Calculated properties

CSSc2 (P3m1, trigonal), (11-20) surface, 5.6 Å slab | DFT-PBEsol | ionization energy: 3.55 eV
PdAu (R-3m), Pt substituting for Au, under +1% of biaxial strain in the (0001) plane ({111} on the underlying cubic axes), 25% Pt | DFT-PBE (remark: doubtful) | density of states within about 0.4 eV of the Fermi level: 0.945 states/eV per atom
tetragonal S2Si, (110) surface, 13.3 Å slab | PBE0@PBE | calculated smallest direct gap: 4.253 eV
Hf2S8TiZr (P2/m, monoclinic) | PBE+rVV10L (remark: doubtful: it includes the strain energy of another functional's geometry) | energy of mixing from Hf3ZrS8 and Ti3ZrS8 in the P2/m structure: 8.546 meV/atom